monoclinic Ba4Pt2Au5 in P2/m was studied in r2SCAN meta-GGA, where its plasma frequency ωp equals 2.71 eV, its √⟨v_F²⟩ equals 5.76 ×10⁵ m/s, its ρλ equals 40.0 ×10⁻¹⁶ Ω m², its minimum plasma frequency equals 2.27 eV, its max. plasma freq. equals 3.25 eV and its ρ0λ along the best axis equals 26.9 ×10⁻¹⁶ Ω m².
Within r2SCAN+rVV10, monoclinic Rb2LaNpTe4 in P2/m is found to have a separation of the two highest valence bands in the VBM spin channel of 0.08 eV.
Within r2SCAN+rVV10, trigonal Ba2RhBi6 in P-3m1 is found to have a calculated electronic band gap of 0.00 eV.
Within r2SCAN meta-GGA, monoclinic Cs2Pd(SeO3)2 in C2/m is found to have a splitting of the top two valence bands of 0.18 eV.
Ca2V3O8 in P63 was studied in r2SCAN+U shifted to the HSE06 gap, where its direct optical absorption onset E_onset at 1 μm⁻¹ equals 3.16 eV, its calculated absorption onset relative to the band gap equals 0.11 eV, its direct optical absorption onset E_onset at 10 μm⁻¹ equals 4.54 eV, its coefficient of direct absorption for 589 nm light equals 0.00 per μm and its η_max of an ideal 0.5 μm thick solar cell (direct transitions only) equals 2.9 %.
Within HSE06 hybrid DFT, cubic Rb2NaVCl6 in Fm-3m is found to have a calculated smallest valence-to-conduction band separation at the same k-point of 3.08 eV.
tetragonal Y6InAl in P4/mmm was studied in r2SCAN meta-GGA, where its real dielectric function ε1(633 nm) equals -9.2 and its ε2 at 633 nm equals 14.
WFe4Ir in F-43m was studied in r2SCAN meta-GGA, where its K0 equals 230 GPa.
Within r2SCAN meta-GGA, tetragonal YIn2Ga in P4/mmm is found to have a reflectivity at 450 nm of 69 %, a reflectivity at 550 nm of 72 %, a reflectivity at 633 nm of 68 % and a reflectivity at 650 nm of 69 %.
Within HSE06 hybrid DFT, tetragonal Na2BaTiO4 in I-42m is found to have a calculated smallest valence-to-conduction band separation at the same k-point of 5.89 eV and a calculated band gap including spin-orbit coupling of 5.73 eV.
Mn3NiRh4 in Pmmm was studied in r2SCAN meta-GGA, where its Js equals 0.47 T and its degree of spin polarisation at the Fermi energy equals 8 %.
Within r2SCAN+U+rVV10, triclinic Mn2Sb3O5I3 in P-1 is found to have an O 2p electron count per atom (filled states) of 5.1, an occupied O 2p band centre relative to the VBM of -4.28 eV, an I 5p electron count per atom (filled states) of 5.5 and an occupied I 5p band centre relative to the VBM of -1.65 eV.